Calculated properties

compound & space group & functional & E$_{form}$ [eV per atom] & measured \\
\hline
hexagonal GaBaC$_3$ & P6/mmm, hexagonal & DFT (r2SCAN) & -0.3 & - \\
monoclinic TeSe$_2$ & P2/c, monoclinic & DFT (r2SCAN) & 0.0 & - \\
tetragonal TaGeSb & P4/nmm, tetragonal & DFT-PBEsol & -0.3 & - \\
tetragonal TlMgSb & P4/nmm, tetragonal & r2SCAN+rVV10 & -0.3 & - \\
monoclinic V$_2$Cd$_2$MgO$_8$ & P2$_1$/c, monoclinic & DFT (r2SCAN) & -2.3 & - \\
Li2CuO3 & C2/m & DFT (r2SCAN) & -1.3 & - \\
Au3Si4P4H & P63mc & DFT (r2SCAN) & -0.2 & - \\
tetragonal AlCo$_2$Fe$_3$ & P4/mmm, tetragonal & DFT (r2SCAN) & -0.2 & - \\
tetragonal Li$_2$Te & P4/nmm, tetragonal & DFT (r2SCAN) & -1.1 & Li2Te (Fm-3m): formation enthalpy -85 kcal/mol, or -1.23 eV/atom (298 K) \\
rhombohedral CaGe$_3$Se$_4$ & R3m, rhombohedral & B3LYP & -0.7 & - \\
monoclinic TaLuLiN$_3$ & C2, monoclinic & hybrid DFT (HSE06) & -1.4 & - \\
chalcopyrite SnZnN$_2$ & - & r2SCAN+rVV10 & -0.1 & - \\
triclinic Ti$_4$Sc$_7$N$_{12}$ & P$\bar{1}$, triclinic & DFT (r2SCAN) & -2.0 & - \\
hexagonal PtOs$_5$B$_4$ & P$\bar{6}$m2, hexagonal & DFT (r2SCAN) & -0.2 & - \\
tetragonal SiSe$_2$ & I$\bar{4}$, tetragonal & DFT (r2SCAN) & -0.5 & SiSe2 (phase not stated): formation enthalpy -177.6 kJ/mol (single crystal, 298.15 K, fluorine combustion calorimetry) \\
La2NiGe6 & Cmce & DFT (r2SCAN) & -0.6 & - \\
Li2CuTaTe2S2 & No. 35 & hybrid DFT (HSE06) & -0.9 & - \\
Zn3BeSi2O8 & R3 & DFT (r2SCAN) & -2.4 & - \\
tetragonal In$_{14}$LaAs & P4/mmm, tetragonal & r2SCAN+rVV10 & -0.2 & - \\
cubic GaSb & - & r2SCAN+rVV10 & -0.2 & formation enthalpy -43.9 kJ/mol, or -0.227 eV/atom (298 K) \\
orthorhombic Fe$_2$OF$_3$ & Amm2, orthorhombic & r2SCAN+U & -2.3 & - \\
tetragonal TiZr$_4$Si$_3$ & I4/mcm, tetragonal & DFT (r2SCAN) & -0.8 & - \\
tetragonal Rh$_4$CaBa$_3$Ge$_4$H$_4$ & P4/mmm, tetragonal & DFT (r2SCAN) & -0.7 & - \\
NiPt2Sn4 & R-3m & DFT (r2SCAN) & -0.4 & - \\